formula & space group & system & method & remark & result \\
\hline
Al & Fm-3m & {100}-microfaceted close-packed step (A step) on the (111) surface, no reconstruction, monolayer-high & r2SCAN+rVV10 on rescaled PBEsol geometries & this method missed its lab check; not converged with the slab's thickness or the k-mesh & step formation energy per length (extrapolated to an isolated step from terraces 6.6 to 13.9 Å wide) 96.6 meV/Å \\
Cu & Fm-3m & {100}-microfaceted close-packed step (A step) on the (111) surface, no reconstruction, monolayer-high & DFT (PBEsol) & the same calculation in r2SCAN+rVV10 missed its lab check & step formation energy per length (extrapolated to an isolated step from terraces 5.8 to 12.4 Å wide) 123.4 meV/Å \\
Ru & P63/mmc & step along [-12-10] on the (10-10) surface, unreconstructed, one layer high & r2SCAN+rVV10 on rescaled PBEsol geometries & this method missed its lab check; run without spin, though a magnetic state lies lower & step formation energy per length (extrapolated to an isolated step from terraces 8.5 to 16.9 Å wide) 105.3 meV/Å \\